Computed values

formula & symmetry & case & theory & remark & result \\
\hline
(B, Gd)-codoped w-AlN with B on 8.33% and Gd on 8.33% of cation sites & - & σ = 0, Al$_{40}$B$_{4}$Gd$_{4}$N$_{48}$ SQS (one configuration), homogeneous P reversal, wurtzite → h-BN-like → inverted wurtzite & r²SCAN+rVV10 & - & c-axis spontaneous polarization, half the polarization change on switching 131.0 μC cm⁻²; mean distance moved by the anions relative to the cations 1.170 Å; effective anion charge averaged over the switching path -2.96 e \\
the reaction Rh(cyclo[CCHCHCHCH])(CH2CHCHCH2)* → Rh(CH2CHCHCH2)* + cyclo[CCHCHCHCH]* on Rh(211) & - & - & harmonic transition-state theory on optB88-vdW//rev-vdW-DF2 & the same calculation in rev-vdW-DF2 missed its lab check on barriers; an adsorbate's ring lies on the surface, and has nearly left its metal; no saddle, and the path may rise further & 200 °C forward rate constant, log10(k/s⁻¹) 7.2; 300 °C forward rate constant, log10(k/s⁻¹) 8.2; 400 °C forward rate constant, log10(k/s⁻¹) 8.9 \\
Cl-terminated Si(100)-(2×1) (one Cl per dimer atom) & - & one impact of a neutral 50 eV Ar atom, incident at 55° from the normal, on a line that passes 0.91 Å from Cl 1.9 Å above the top and 1.65 Å from Si 1.2 Å below the top, slab at 0 K, depths below the host's highest atom, negative above it & r²SCAN molecular dynamics & one trajectory, not a mean & E$_{kin}$,proj(t = 0.8 fs) 50.02 eV; E$_{kin}$,proj(t = 5 fs) 50.03 eV; E$_{kin}$,proj(t = 9.2 fs) 50.04 eV; E$_{kin}$,proj(t = 13.4 fs) 50.04 eV; E$_{kin}$,proj(t = 17.6 fs) 50.07 eV; E$_{kin}$,proj(t = 21.7 fs) 50.01 eV \\
gaseous Ga(hfac) & - & name: (hexafluoroacetylacetonato)gallium & binary-encounter-Bethe (BEB) theory on G0W0 levels//ωB97X-D3(BJ) & not checked against measurements & electron-impact total ionization cross section (TICS) at 70 eV 20.0 Å²; electron-impact total ionization cross section (TICS) at 100 eV 21.0 Å²; electron-impact total ionization cross section (TICS) at 200 eV 18.8 Å²; electron-impact total ionization cross section (TICS) at 500 eV 12.3 Å²; electron-impact total ionization cross section (TICS) at 1000 eV 7.87 Å² \\
Re & P63/mmc & interstitial C, under 1 bar each of CH4 and H2, if no compound forms & PBEsol on rescaled r²SCAN geometries & the same calculation in r2SCAN missed its lab check on heats of solution & log10 of the equilibrium concentration of dissolved C in atoms per host atom at 100 °C -10.0; log10 of the equilibrium concentration of dissolved C in atoms per host atom at 400 °C -3.3 \\
polar Pca2₁ phase of HfO$_{2}$ with 3.12 cat.% Mg and 3.12 cat.% Mo & - & fully relaxed, one Hf$_{30}$MgMoO$_{64}$ SQS, uniform switching through the tetragonal P4_2/nmc structure & DFT (PBEsol) & the same calculation in r2SCAN+rVV10 missed its lab check; real films switch at far lower fields & intrinsic coercive field from max. dE/dP along the path, forward switching 14.1 MV/cm; backward-switching intrinsic E$_{c}$, from the steepest gradient of the energy–polarization path 15.4 MV/cm \\
hydroxylated monoclinic HfO2(-111), with 2.3 terminal OH, 2.3 bridging OH and 2.3 H2O per nm² & - & surface Hf atom (bonded to 6 O, and to Br of the adsorbate; 1.9 Å below the adsorbate-free surface's top heavy atom) beside reacted HBr (split into Br (on Hf) and H (on O)), coverage 0.76 per nm² & r²SCAN+rVV10 & other products may be lower & Hf-O bond length (min) 2.07 Å; max. Hf-O bond distance 2.25 Å; Hf–Br bond length to the adsorbate 2.79 Å \\
reconstructed C54 TiSi$_{2}$(001) slab with 3.8 S per nm² adsorbed & - & reaction H2S(g) → S(surface) + H2(g), cell area 1.57 nm² & r²SCAN+rVV10 & not checked against measurements; a rebuilt layer, which a real surface needn't reach & ΔE$_{r}$ averaged over coverage from 0 to this value -2.04 eV \\
amorphous In-Ga-Zn-O (In:Ga:Zn = 4:2:3) & - & O atom (bonded to 3 In and 1 Ga; 3.38 Å from the defect) at an O vacancy holding one H (charge -1; as H on metal; the missing O was bonded to 1 In, 1 Ga and 2 Zn; nearest metals Zn at 1.6 Å, Ga at 1.7 Å, Zn at 2.0 Å, In at 2.6 Å and Zn at 3.2 Å) & HSE06 on r²SCAN geometries & such values missed their lab check; a learned potential made the glass; it may ionize in a larger cell; metals trap two of the electrons, and in HSE06 such forms are almost never as stable as charge +1 & oxygen-17 quadrupolar coupling C_Q 1.93 MHz \\
S on Si's site with added H near the interface of Si4O5N2 on Si(001) & - & 2.9 Å into the Si from interface 1 & HISS & one site in one model; the same calculation in HSE06 missed its lab check & defect level (+1/0) above E$_{V}$ of silicon 1.33 eV \\
CoSi$_{2}$(111) (bare, Si-Co-Si termination) & - & Cl atom (bonded to Mo) of intact adsorbed MoCl5, adsorption density 0.91 nm⁻² & r²SCAN+rVV10 & at best metastable, as a reacted form is lower & bond distance R(Cl–Mo) 2.34 Å; height along the surface normal, measured from the adsorbate-free slab's topmost heavy atom 4.3 Å \\
the aqueous oxidation of the Si-C bond of Si(OH)F2-CH2SiH3 (a cluster model of SiC or SiCO) by H2O2 & - & 3 further explicit waters, etchant at 1 mol/L, multistep oxidation & PBE0-D3(BJ)/SMD//B3LYP-D4 & this method missed its lab check & Gibbs energy of activation at 25 °C taken as the largest increase from the reactants or any preceding minimum 118.8 kJ mol⁻¹; base-10 logarithm of the per-bond Eyring rate in s⁻¹ at 25 °C and an etchant concentration of 1 mol L⁻¹ -8.0 \\